{"compound": "NaTiO2", "space_group": "R3m, no. 160", "system": "Zr_{Ti}, 1 in every 7 substituted", "method": "r2SCAN+rVV10", "density of states within about 0.4 eV of the Fermi level [states/eV per atom]": 0.379}
{"compound": "NbMoS3", "space_group": "P2_1/m, no. 11", "method": "GFN1-xTB (tight binding)", "density of states within about 0.4 eV of the Fermi level [states/eV per atom]": 0.492}
{"compound": "ordered Na0.5Li0.5Pt2", "space_group": "F-43m, no. 216", "system": "neutral Pt_{Li}, supercell size: 24 atoms", "method": "DFT (PBE)", "density of states within about 0.4 eV of the Fermi level [states/eV per atom]": 0.586}
{"compound": "ordered Sr0.5Ca0.5Mg2", "space_group": "P6_3mc, no. 186", "method": "DFT (PBE)", "remark": "doubtful", "density of states within about 0.4 eV of the Fermi level [states/eV per atom]": 0.752}
{"compound": "BiPd", "space_group": "P6_3/mmc, no. 194", "method": "DFT (PBEsol)", "density of states within about 0.4 eV of the Fermi level [states/eV per atom]": 0.478}
{"compound": "Fe3Pt2Ni3", "space_group": "P-4m2, no. 115", "method": "DFT (r2SCAN)", "density of states within about 0.4 eV of the Fermi level [states/eV per atom]": 0.706, "spin polarisation near the Fermi level [%]": -61.72, "largest spin moment on one atom [μB]": 3.214}
{"compound": "CoPtSi4", "space_group": "R-3m, no. 166", "system": "neutral Pt_{i}, supercell size: 24 atoms", "method": "revPBE", "density of states within about 0.4 eV of the Fermi level [states/eV per atom]": 0.221}
{"compound": "TiTaAl6", "space_group": "P4/mmm, no. 123", "system": "neutral Al_{Ta}, supercell size: 32 atoms", "method": "DFT (PBE)", "density of states within about 0.4 eV of the Fermi level [states/eV per atom]": 0.324}
{"compound": "Ga3AsSb2", "space_group": "P3m1, no. 156", "system": "+3% in-plane biaxial strain, (0001)-oriented (pseudocubic {111})", "method": "DFT (PBE)", "remark": "doubtful", "density of states within about 0.4 eV of the Fermi level [states/eV per atom]": 0.045}
{"compound": "TiSi2TaC4", "space_group": "P3m1", "system": "V substituting for Ti, 1 in 4", "method": "DFT (PBEsol)", "remark": "doubtful: the average over energy may be far from the value at the Fermi level itself, and can even change the other way", "density of states within about 0.4 eV of the Fermi level [states/eV per atom]": 0.271}
{"compound": "Th8Cd3Cu", "space_group": "P422", "system": "Ga substituting for Cd (site 3 of 3), 1 in 6", "method": "DFT (r2SCAN)", "density of states within about 0.4 eV of the Fermi level [states/eV per atom]": 1.097}
{"compound": "WMoGeSi3", "space_group": "P4mm", "system": "neutral Si-on-Ge antisite, 24-atom cell", "method": "PW91", "density of states within about 0.4 eV of the Fermi level [states/eV per atom]": 0.138}
{"compound": "Ta2MoWSe8", "space_group": "Imm2", "method": "PBE+D3(BJ)", "density of states within about 0.4 eV of the Fermi level [states/eV per atom]": 0.367}
{"compound": "C15 HfMo2", "system": "Sc_{Hf}, 12.5% Sc doping", "method": "DFT (PBEsol)", "density of states within about 0.4 eV of the Fermi level [states/eV per atom]": 0.618}
{"compound": "ordered Ta0.5Nb0.5Ru", "space_group": "P4/mmm, no. 123", "method": "RPBE", "density of states within about 0.4 eV of the Fermi level [states/eV per atom]": 0.834}
{"compound": "ZrMoCS", "space_group": "P-6m2, no. 187", "system": "P_{S} (next to 6 Mo), 25% P doping", "method": "DFT (PBE)", "density of states within about 0.4 eV of the Fermi level [states/eV per atom]": 0.479}